Calculated properties

La2Co15Br2 (space group P-3); PBE with spin-orbit coupling in second variation; PBE orbital magnetic moment of the most magnetic atom 0.074 μ_B